First-principles data

We ran r²SCAN on Y3Cu2Ag4 (space group C2/m) and found that its copper electric field gradient (Vzz) is 5.86 ×10²¹ V/m², its η of the EFG at Cu is 0.24, its magnitude of CQ(Cu) is 31.2 MHz and its highest-frequency Cu NQR line is 15.7 MHz.

We ran r²SCAN on tetragonal Pd2PtRu (space group P4mm, No. 99) and found that its ε″ (interband, 0.5 eV) is 211, its ε″ (interband, 0.75 eV) is 128, its ε″ (interband, 1 eV) is 89, its ε″ (interband, 1.25 eV) is 62, its ε″ (interband, 1.5 eV) is 41 and its ε″ (interband, 2 eV) is 26.

When triclinic Li2Mn3O7 (space group P-1, No. 2) is calculated with HSE, the maximum absolute local magnetic moment on Mn (atomic-sphere integration) is 2.61 Bohr magnetons.

When tetragonal tungsten trioxide (space group P4/nmm, No. 129) is calculated with r2SCAN shifted to the HSE06 gap, the refractive index perpendicular to the c axis at 589 nm is 2.63 and the real part of the refractive index for E ∥ c at 589 nm is 2.27. In experiments on WO3 (P21/c), the refractive index is 2.3.